| Compound | System | Method | Shortest bond from adsorbate H to surface Si [Å] |
|---|---|---|---|
| atomic H adsorbed on Ni/Si-terminated NiSi(111) precovered with 1.9 (Cp) per nm² | cell cross-section 1.54 nm^2 | rev-vdW-DF2 | 1.51 |